DFT results

GGA-PBE predicts that Ni4GeSi3 [Pm] (+1.5% biaxial strain in the (001) plane) has a cell volume per atom of 12.8 Å3/atom.